First-principles data

Calculations on a substitutional B atom paired with a Fe interstitial defect in diamond cubic Si (charge 0, spin 3/2, about C3v symmetry, nucleus: Si with 4 Si at 2.36 to 2.47 Å and 1 Fe at 2.41 Å, 2.41 Å from the atom with the most spin, mean of 3 alike) with DD-PBE0 on HSE06 geometries yield a Voronoi spin population of the atom of 0.074 electrons.
With HSE06, we obtain for interstitial Co in 4H-SiC (P63mc) (4H polytype, charge 0, spin 1/2, about Cs symmetry, nucleus: Co with 4 C at 1.94 to 2.03 Å and 6 Si at 2.20 to 2.32 Å, part of the defect and with the most spin) (remark: this charge is never the stable one) a Voronoi spin population of the atom of 0.872 electrons, a N$_s$↑ − N$_s$↓ in the atom's PAW sphere of 0.002 electrons, a l = 1 component of the spin population in the atom's PAW sphere of 0.016 electrons and a N$_d$↑ − N$_d$↓ in the atom's PAW sphere of 0.845 electrons.